wurtzite CdO [P63mc] by r2SCAN+rVV10 (remark: doubtful: the gap is so narrow that the bands may be crossed or inverted) -> computed smallest direct gap 0.095 eV; vs experimental value: CdO (cubic, Fm-3m): smallest direct gap 2.27 eV
Pt8Bi2Te [P4/mmm] by DFT-PBEsol -> volume 18 Å³/atom
Ca2CdSnF8 [P4mm] by PBE+D3 (remark: doubtful: it includes the strain energy of another functional's geometry) -> formation energy -2.9 eV/atom
KLaHf2O6 [Pmm2] by DFT (r2SCAN) -> volume 14 Å³/atom